Simulation summary

At the r²SCAN+rVV10 level, Cs₂AuBrF₈ (Immm) shows a theoretical band gap Eg of 2.69 eV. According to hybrid DFT (HSE06), Li₈Sb₂O₈(O₂) (Pc) has a theoretical minimum direct band gap of 3.79 eV.